Calculated properties

Within r2SCAN+rVV10, TlSc4S6 [Cmcm] is found to have a net magnetic moment μ of 0.00 μ_B/atom.

Ca2NiCoSi4O12 [C2] was studied in r2SCAN+U, where its net magnetic moment μ equals 0.00 μ_B/atom.

hexagonal HoBr2F [#194] was studied in HSE06+D3 (remark: 4f moments left out), where its net magnetic moment μ equals 0.00 μ_B/atom.

monoclinic K3BS3 [#14] was studied in r2SCAN+rVV10, where its net magnetic moment μ equals 0.00 μ_B/atom.